DFT results

| crystal | system | functional | distance of the struck atom from its site (at 2.8 fs) [Å] | distance of the struck atom from its site (at 3.5 fs) [Å] | distance of the struck atom from its site (at 5.65 fs) [Å] | distance of the struck atom from its site (at 7.92 fs) [Å] | distance of the struck atom from its site (at 12.22 fs) [Å] | distance of the struck atom from its site (at 17.85 fs) [Å] |
|---|---|---|---|---|---|---|---|---|
| disilicon dinitride oxide | recoiling N atom, sinoite structure, axes c < b < a, bonded to 3 Si, 200-atom cell at 0 K, kicked about 3° off [-100], 76° from pointing at a bonded neighbour, on a line that passes 0.2 Å from the N atom 3.9 Å ahead, one trajectory after a recoil of 18.8 eV | r²SCAN molecular dynamics | 0.44 | 0.55 | 0.87 | 1.17 | 1.64 | 2.08 |